When the gas-phase ion-pair formation e⁻ + SiMe2Br → SiMe2⁺ + Br⁻ + e⁻ is calculated with B2GP-PLYP-D3(BJ)//ωB97X-D3(BJ) (remark: not checked against measurements), the thermochemical threshold at 0 K is 7.55 eV.